DFT results

compound; functional; total energy change from the initial state [eV]
ZrO2: monoclinic ZrO2 with 1 H added, in charge state +1, structure 64a1bb; r²SCAN; -0.61
HfO2: polar orthorhombic HfO2 with 1 Al and 3 H added, and 1 Hf removed, structure 3a87b3; PBEsol; -0.50
Si: the Si(001) surface with 1 N, 2 O and 2 H added, structure 76a547; PBEsol; -0.61
SiO2: α-quartz with 1 N, 2 Na and 2 H added, and 1 O removed, in charge state +1, structure 39364f; PBEsol; 0.00
GaN: GaN with 1 C, 1 Ga and 1 O added, and 2 N removed, in charge state +1, structure 98e9eb; PBEsol; -0.01
Ru: the Ru(0001) surface with 1 O, 2 Ru and 1 H added, structure b51c9c; PBEsol; 0.01
SiC: 4H-SiC with 3 C added, in charge state +1, structure 603c70; r²SCAN; -5.35
AlN: AlN with 1 C and 3 O added, and 1 Al and 2 N removed, in charge state −1, structure 77b967; PBEsol; -2.37